Calculated properties

HSE06 on r2SCAN geometries run on amorphous InGaZnO₄ quenched at 3 K/ps, O atom (neighbours Ga at 2.01 Å (which has 5 O), In at 2.06 Å (5 O), Zn at 2.10 Å (4 O), In at 2.19 Å (6 O); 3.85 Å from the defect) at interstitial H (charge -1; as H on metal; nearest metals In at 1.8 Å, Ga at 2.1 Å, Ga at 2.6 Å, Ga at 2.8 Å and Ga at 2.8 Å) (remark: such values missed their lab check; a learned potential made the glass; usually not the lowest form at this charge; includes a lasting rearrangement of the glass) finished: ¹⁷O QCC (C_Q) = 3.23 MHz, EFG asymmetry parameter η = 0.49